Simulation summary

crystal; space group; theory; computed lowest direct bandgap [eV]
ZrTa2O6; P4_2/mnm, no. 136; r2SCAN; 0.09
Y4MgS7; Cm, no. 8; HSE06; 2.29